| Formula | Case | Functional | Remark | Result |
|---|---|---|---|---|
| AlBrI2 adsorbed on Al-terminated γ-TiAl(110) | - | rev-vdW-DF2 | this method missed its lab check on binding energies; some starts fell apart, so it may be short-lived | harmonic free energy of adsorption at 10 Pa (200 °C) -0.88 eV; harmonic free energy of adsorption at 10 Pa (300 °C) -0.61 eV; harmonic free energy of adsorption at 10 Pa (400 °C) -0.34 eV |
| gaseous SiEt(NMe2)2 | name: bis(dimethylamido)(ethyl)silicon | ωB97X-D3(BJ) | - | lowest Hirshfeld spin population on one dimethylamido ligand 0.11; highest Hirshfeld spin population on one dimethylamido ligand 0.13 |
| gas-phase ion-pair formation e⁻ + i-C3F7 → C3F6⁺ + F⁻ + e⁻ | parent molecule: heptafluoroisopropyl radical | PBE0-D3(BJ)//ωB97X-D3(BJ) | not checked against measurements | thermochemical threshold energy at 0 K 9.87 eV |
| gas-phase reaction ZrCl3(NHEt) → ZrCl3 + NHEt | - | CCSD(T)//PBE0-D3(BJ) | not checked against measurements | bond dissociation enthalpy at 298 K 400.2 kJ/mol |
| the gas-phase dissociation VCl3(NHMe) → VCl2(NHMe) + Cl | - | ωB97M-V//ωB97X-D3(BJ) | not checked against measurements | bond dissociation energy at 0 K 3.26 eV |
| SiH2OC(CF3)(CHC(CF3)(O)) adsorbed on Ir(211) | - | rev-vdW-DF2 | this method missed its lab check; a pose with a barely broken bond is lower; some starts fell apart, so it may be short-lived | formation energy (against H2O(g), CH4(g), SiH4(g), HF(g) and H2(g)) 5.85 eV |
| one He atom on free-standing pristine monolayer InSe | - | rev-vdW-DF2 on r2SCAN+rVV10 geometries | r2SCAN+rVV10 missed its lab check on the few such cases measured | adsorption energy (in its physisorption well, negative if bound) -0.010 eV; energy relative to the free gas (in its well within the opening) 0.57 eV |
| gas-phase reaction BMe2(Me-amd) → BMe(Me-amd) + Me | Me-amd: N,N'-dimethylacetamidinato | a collision-limit estimate on PBE0-D3(BJ) | not checked against measurements | log10 of an upper bound on the high-pressure rate constant in s⁻¹ (200 °C) -17.1; log10 of an upper bound on the high-pressure rate constant in s⁻¹ (300 °C) -10.8; log10 of an upper bound on the high-pressure rate constant in s⁻¹ (400 °C) -6.4 |
| Al<sub>2</sub>O<sub>3</sub> | primary O recoil, corundum phase, site bonded to 4 aluminum atoms, 190-atom box at 0 K, one simulation with 32.6 eV transferred to the atom, knock-on in the [-0.57 1 -0.43 -0.25] direction, 48° from head-on with a bonded neighbor, initial line of flight missing the oxygen atom 4.5 Å ahead by 1.1 Å | r2SCAN molecular dynamics | - | kinetic energy of the struck atom (at 27.89 fs) 4.12 eV; kinetic energy of the struck atom (at 42.28 fs) 0.10 eV; kinetic energy of the struck atom (at 63.4 fs) 0.31 eV; kinetic energy of the struck atom (at 92.27 fs) 0.16 eV; kinetic energy of the struck atom (at 140.02 fs) 0.14 eV; kinetic energy of the struck atom (at 211.27 fs) 0.09 eV |
| bare Mo(110) | C atom (bonded to 3 H and C; one of 3 alike) of intact adsorbed AlEt3, coverage 0.89 per nm² | RPBE ΔSCF on r2SCAN+rVV10 geometries | not checked against measurements; at best metastable, as a reacted form is lower | core-level C 1s binding-energy shift (relative to C bonded to 3 H and C in gaseous AlEt3, after adding the adsorbate-free surface's work function) -1.24 eV |
| rock-salt AlN doped with 16.7 at.% Er (cation basis) | no applied stress, one SQS realization with cell contents Al<sub>40</sub>Er<sub>8</sub>N<sub>48</sub> | GGA-PBEsol | the same calculation in r2SCAN+rVV10 missed its lab check | energy relative to the wurtzite phase 260.6 meV per formula unit |
| tin-doped Hf<sub>0.5</sub>Zr<sub>0.5</sub>O<sub>2</sub>, monoclinic P21/c polymorph, 6.25% cation-site doping | ε<sub>xx</sub> = ε<sub>yy</sub> = +2% referred to the polar phase's (001) plane, this phase's own lowest-energy orientation, one SQS realization, Hf<sub>15</sub>Zr<sub>15</sub>Sn<sub>2</sub>O<sub>64</sub> | r2SCAN+rVV10 | - | effective coordination number of Sn 6.3; mean bond length of Sn 2.100 Å; effective coordination number of Hf 6.7; mean bond length of Hf 2.125 Å; effective coordination number of Zr 6.7; mean bond length of Zr 2.137 Å |